Calculated properties

[DFT (r2SCAN)] CSi11 in Pmm2: ρ = 2.437 g cm⁻³, mean nearest-neighbor separation = 2.203 angstrom, length of lattice vector a = 3.711 angstrom, cell parameter along the b axis = 11.24 angstrom, length of lattice vector c = 5.245 angstrom, avg. NN distance at the C site (4 neighbors) = 2.031 angstrom
[DFT (PBE)] BaRbFe4As4 in Cmmm: ρ = 6.156 g cm⁻³, mean nearest-neighbor separation = 2.547 angstrom, length of lattice vector a = 5.452 angstrom, cell parameter along the b axis = 13.53 angstrom, length of lattice vector c = 5.454 angstrom, avg. NN distance at the Ba site (12 neighbors) = 3.571 angstrom
[DFT (PBE)] KBiTi2Se6 in P4/mmm: ρ = 5.280 g cm⁻³, mean nearest-neighbor separation = 2.694 angstrom, length of lattice vector a = 5.146 angstrom, length of lattice vector c = 9.710 angstrom, avg. NN distance at the Ti site (6 neighbors) = 2.546 angstrom
[DFT (PBE)] PbSnO3 in Amm2: ρ = 8.624 g cm⁻³, mean nearest-neighbor separation = 2.129 angstrom, length of lattice vector a = 4.132 angstrom, cell parameter along the b axis = 5.872 angstrom, length of lattice vector c = 5.934 angstrom, avg. NN distance at the Sn site (6 neighbors) = 2.092 angstrom [expt.: PbSnO3 (phase not stated): density = 8.1 g/cm³]
[DFT (r2SCAN)] SrCu2Sb2 in P-3m1: ρ = 6.158 g cm⁻³, mean nearest-neighbor separation = 2.737 angstrom, length of lattice vector a = 4.455 angstrom, length of lattice vector c = 7.190 angstrom, avg. NN distance at the Cu site (4 neighbors) = 2.596 angstrom
[DFT (PBE)] NbZr2O6 in P-3m1: ρ = 6.271 g cm⁻³, mean nearest-neighbor separation = 2.183 angstrom, length of lattice vector a = 3.593 angstrom, length of lattice vector c = 8.796 angstrom, avg. NN distance at the Nb site (8 neighbors) = 2.174 angstrom
[PBE+D3(BJ)] CoNbS4 in P-6m2: ρ = 4.533 g cm⁻³, mean nearest-neighbor separation = 2.350 angstrom, length of lattice vector a = 3.272 angstrom, length of lattice vector c = 11.07 angstrom, avg. NN distance at the Co site (6 neighbors) = 2.239 angstrom
[DFT (PBE)] CuSbS2 in R3m: ρ = 4.571 g cm⁻³, mean nearest-neighbor separation = 2.388 angstrom, length of lattice vector a = 3.829 angstrom, length of lattice vector c = 21.41 angstrom, average distance from the S site to its first coordination shell = 2.275 angstrom [expt.: CuSbS2 (chalcostibite, Pnma): density = 5.011 g/cm³ (calculated from X-ray cell)]
[DFT (PBE)] TiCo6Ge6 in P6/mmm: ρ = 8.232 g cm⁻³, mean nearest-neighbor separation = 2.444 angstrom, length of lattice vector a = 5.033 angstrom, length of lattice vector c = 7.700 angstrom, avg. NN distance at the Ti site (20 neighbors) = 3.026 angstrom
[DFT (PBE)] CaCuOS in Cmcm: ρ = 4.054 g cm⁻³, mean nearest-neighbor separation = 2.186 angstrom, length of lattice vector a = 3.449 angstrom, cell parameter along the b axis = 12.62 angstrom, length of lattice vector c = 5.710 angstrom, avg. NN distance at the Cu site (2 neighbors) = 2.034 angstrom
[DFT (PBE)] TlVO3 in R3m: ρ = 7.099 g cm⁻³, mean nearest-neighbor separation = 1.917 angstrom, length of lattice vector a = 5.785 angstrom, length of lattice vector c = 7.345 angstrom, avg. NN distance at the V site (6 neighbors) = 2.102 angstrom [expt.: TlVO3 (Pbcm): density = 6.09 g/cm³ (290 K)]
[PBE+D3(BJ)] InSb3Se2Te4 in Pm: ρ = 6.535 g cm⁻³, mean nearest-neighbor separation = 2.915 angstrom, length of lattice vector a = 7.209 angstrom, cell parameter along the b axis = 4.195 angstrom, length of lattice vector c = 9.917 angstrom, lattice angle β of the conventional cell = 103.3 °